Computed values

HSE06 run on LuAu3 (space group Pmmn), (100) surface, 4.9 Å film (remark: doubtful: it includes the strain energy of another functional's geometry) finished: surface energy γ = 0.87 J/m2
r2SCAN run on Ag-Sn compound Ag6Sn5 (space group No. 12), V_Ag× defect (12-fold site), 33 atoms per supercell finished: density of states within about 0.4 eV of the Fermi energy = 0.348 states/eV per atom
PET-MAD-S 1.6 (machine-learned potential) run on niobium molybdenum nitride (NbMoN2) (space group No. 51), V_N× defect (next to 4 Mo and 2 Nb), 32-atom host supercell, chemical potentials taken from the elemental phases finished: formation enthalpy = 2.47 eV
PBEsol run on LiC2HO2 (010) (space group No. 2), film thickness 9.4 Å finished: distance between the top and bottom atomic planes of the slab = 7.768 Å, separation of the closest pair of atoms = 1.095 Å
PBEsol run on BaSiTe3 (001) (space group No. 2), film thickness 7.9 Å finished: surface energy γ = 0.24 J/m2
vdW-DF3-opt1 run on rock-salt TiC, Cr_Ti defect, substituted fraction x = 1/16 finished: density of states within about 0.4 eV of the Fermi energy = 0.293 states/eV per atom
r2SCAN run on ZrSiO4 (space group I41/amd), V substituting for Zr, 1 in 8 finished: cell spin magnetic moment = 1 μ_B, largest atomic spin magnetic moment = 0.971 μ_B
rev-vdW-DF2 run on Ag2CdSiS3Te (space group No. 8) finished: hole eff. mass (directional harmonic avg.) = 0.801 m_e
r2SCAN run on francium lutetium sulfide (FrLuS2) (space group No. 194), Gd_Lu defect, substituted fraction x = 1/8 finished: cell spin magnetic moment = 7 μ_B, largest atomic spin magnetic moment = 6.762 μ_B
optPBE-vdW run on Rh-Pt-Al compound Rh4PtAl5 (space group No. 123), V_Al× defect (site 2 of 3), 40 atoms per supercell finished: density of states within about 0.4 eV of the Fermi energy = 0.311 states/eV per atom
PBEsol+U run on KTaO3 (space group Pm-3m), Cr substituting for Ta, 25% Cr finished: cell spin magnetic moment = 1 μ_B, largest atomic spin magnetic moment = 1.125 μ_B
r2SCAN run on copper germanide (Cu8Ge) (space group No. 139), Pd_Cu defect (next to 10 Cu and 2 Ge), substituted fraction x = 1/24 finished: density of states within about 0.4 eV of the Fermi energy = 0.313 states/eV per atom
r2SCAN run on YScPd2 (space group Fm-3m), (110) surface, 9.5 Å film finished: calculated band-gap energy = 0.00 eV
LDA run on palladium gold indium antimonide (Pd3Au3InSb) (space group No. 6) finished: density of states within about 0.4 eV of the Fermi energy = 0.423 states/eV per atom
r2SCAN run on Cu3AsS2Se2 (space group No. 42), Sn_As defect, substituted fraction x = 1/4 finished: substitution energy E_sub = -1.22 eV
r2SCAN+rVV10 run on Mg-Sc-Ir-Ni compound MgScIrNi (space group No. 216), (110) surface plane, film thickness 6.6 Å finished: vacuum work function = 4.17 eV
HSE12 run on MgCd4O5 (space group I4/m), (001) surface, 6.9 Å film finished: VBM depth below vacuum = 5.69 eV
LDA run on ZrNi4P2 (space group P42/mnm), (001) surface, 5.3 Å film (remark: doubtful: it includes the strain energy of another functional's geometry) finished: surface energy γ = 2.48 J/m2
PBEsol run on zirconium vanadium nitride (ZrV2N) (space group No. 129) finished: density of states within about 0.4 eV of the Fermi energy = 0.826 states/eV per atom
r2SCAN run on rhombohedral Al4C3 (space group No. 166), Na_Al defect (1-fold site), dopant: Na, 6.25% (remark: doubtful: the moment doesn't fit the electron count, so bands are partly filled on this k-mesh) finished: calculated maximum gap around the Fermi energy = 1.682 eV, calculated HOMO-LUMO gap = 0.000 eV [observed: undoped Al4C3 (R-3m): band gap = 3.0 eV (approximate value)]
HSE06 run on ordered Ga2.5Al1.5N3P (space group No. 8), Sn_P defect (next to 3 Al and 1 Ga), substituted fraction x = 1/4 finished: density of states within about 0.4 eV of the Fermi energy = 0.026 states/eV per atom
HISS run on Cs3ClBr2 (10-10) (space group No. 164), film thickness 17.4 Å finished: calculated direct band gap = 5.041 eV
HSE06 run on ordered AlP0.75As0.25 (11-20) (space group No. 156), film thickness 3.9 Å finished: surface energy γ = 0.71 J/m2
PBEsol run on yttrium ruthenium antimonide (Y3Ru4Sb) (space group No. 12) finished: mean atomic volume = 18.0 Å³ per atom
HISS run on K2TeBr4I2 (001) (space group No. 12), film thickness 6.4 Å finished: conduction band minimum below the vacuum level = 3.74 eV
PET-OMat-S+D3(BJ) (machine-learned potential) run on CuAg3Zn2Si2S8 (space group No. 1) finished: S-wave velocity of the polycrystalline material = 2.235 km s⁻¹, elastic-constant Debye temperature T_D = 277.7 K
PBEsol run on ordered Mg0.4Cd0.6Se0.4Te0.6 (space group No. 8) finished: calculated band-gap energy = 1.05 eV
HISS run on Ta-Pt-Zn compound Ta4Pt5Zn (space group No. 123) finished: calculated band-gap energy = 0.00 eV
EAM (force field) run on CoPtCu12 (space group R-3) (remark: not the ground state) finished: mean atomic volume = 11.7 Å³ per atom
optB86b-vdW run on lanthanum nickel ruthenium germanide (LaNiRuGe2) (space group No. 119), La_Ru× defect, 25-atom host supercell, chemical potentials taken from the elemental phases (remark: doubtful: it includes the strain energy of another functional's geometry) finished: formation enthalpy = 1.69 eV
r2SCAN run on ordered Zr0.5Ti0.5Pd7 (space group No. 123), V_Pd× defect (site 5 of 5), 32-atom host supercell, chemical potentials taken from the elemental phases finished: formation enthalpy = 1.60 eV
vdW-DF3-opt1 run on La2STe2 (110) (space group No. 36), film thickness 8.7 Å finished: VBM depth below vacuum = 5.06 eV